Computed values

With rev-vdW-DF2, we obtain for the splitting of CH2OH* into CH2* and OH* on the Ni2Al3(10-11) surface with aluminum as the outermost layer (remark: this method missed its lab check) an activation barrier relative to the adsorbed reactant of 0.60 eV. With rev-vdW-DF2, we obtain for the reaction CpH* → (Cp)* + H* on Al/Cu-terminated η2-CuAl(001) (axes b < c < a) (remark: this method missed its lab check) an activation barrier relative to the adsorbed reactant of 0.87 eV and an Ea,app (from the gas-phase reactant) of -0.77 eV. With rev-vdW-DF2, we obtain for the reaction Rh(cod)(Cp)* → Rh(cyclo[CCHCHCHCH])(cod)* + H* on Rh(211) (cod: 1,5-cyclooctadiene) (remark: this method missed its lab check; an adsorbate's ring lies on the surface, and has nearly left its metal) an activation barrier relative to the adsorbed reactant of 0.47 eV. With rev-vdW-DF2, we obtain for the elementary step chd* → cyclo[CH2CHCHCHCHCH]* + H* on Mo(110) with coadsorbed I at 5.3 per nm² (1.12 nm² cell, chd: 1,3-cyclohexadiene) (remark: this method missed its lab check on clean surfaces' barriers; the layer rearranges into a higher form than its reference, and a lower one may exist) an activation barrier relative to the adsorbed reactant of 0.15 eV and a ΔEa,app (covered − clean), with gas-phase reference states of 2.15 eV.